| formula | symmetry | functional | result |
|---|---|---|---|
| TlAgPtF6 | P312 | DFT (r2SCAN) | direction-averaged hole mass m$_h$ (harmonic mean) 4.531 m0; Hill shear modulus 4.84 GPa; Young's modulus (Voigt–Reuss–Hill average) 13.67 GPa; elastic stiffness constant C$_{11}$ 50.68 GPa; elastic stiffness constant C$_{12}$ 45.20 GPa |
| BaCa2Zn11 | Immm | HISS | calculated energy gap 0.00 eV |